Simulation summary

PBEsol ΔSCF on HSE06+D3(BJ) geometries run on amorphous HfO2 on single-layer WSe2, Se atom (bonded to 3 W at 2.49 to 2.51 Å; 3.5 Å from the defect's centre; 1.4 Å into the monolayer WSe2 from the other interface) at a Se vacancy (charge -2; 1.6 Å into the monolayer WSe2 from the interface) in a stack (remark: atoms' shifts narrowly missed their lab check; one small model of the interface) finished: Se 3d binding-energy shift relative to the defect-free monolayer WSe2 mean line = -0.89 eV, initial-state part of the Se 3d shift (relative to the mean line inside the monolayer WSe2 without the defect) = -0.97 eV, final-state (screening) part of the Se 3d shift (relative to the mean line inside the monolayer WSe2 without the defect) = 0.08 eV
HSE06 ΔSCF on r²SCAN geometries run on 2H-molybdenum(IV) sulfide [P63/mmc], Mo-site Ti next to S-site Se, 2H polytype, at the measured lattice, charge -2, atom: Se with 1 Ti at 2.52 Å, 2 Mo at 2.52 Å and 7 S at 3.18 to 3.22 Å, part of the defect (remark: such values missed their lab check, which had only other elements) finished: Se 3d core-level shift with respect to Se_S in the 0 charge state = -1.31 eV
PBEsol ΔSCF on r²SCAN geometries run on zinc-blende ZnSe [F-43m], N on Se's site next to a vacancy of Se, charge +1, atom: Se with 4 Zn at 2.37 to 2.50 Å, 4.0 Å from the defect (remark: such values missed their lab check, which had only other elements) finished: ΔEB(Se 3d) relative to the perfect crystal = 0.49 eV